Computed values

- bare TiN(100) slab, reaction [C6H6N]* + NiCp2 → C5H5* + [C6H6N]Ni(C5H5) (NiCp2 = bis(cyclopentadienyl)nickel) at a full inhibitor layer of aniline (bound by aniline → C6H6N* + ½ H2; 4.5 per nm²), cell footprint 1.78 nm²: r2SCAN+rVV10 (remark: not checked against measurements; a structure isn't fully relaxed; from a constrained structure, not a true saddle; its electronic state is in doubt) energy barrier with respect to the adsorbed state 4.29 eV
- Ru(chd)(CO)3-dosed a-HfO2, 6.7 OH/nm², i.e. Ru(chd)(CO)3 → Ru(chd)(CO)2* + CO, reaction Ru(chd)(CO)2* + H2 → Ru(chd)(CO)(H2)* + CO, cell footprint 1.19 nm²: r2SCAN+rVV10 (remark: not checked against measurements; one patch of a glass that a learned potential made) energy barrier with respect to the adsorbed state 1.53 eV, TS energy relative to separated reactants 1.43 eV, reaction energy to the adsorbed products, relative to the separated reactants 1.41 eV, reaction energy from the separated reactants to the separated products 1.67 eV, energy cost of desorbing the volatile by-product 0.26 eV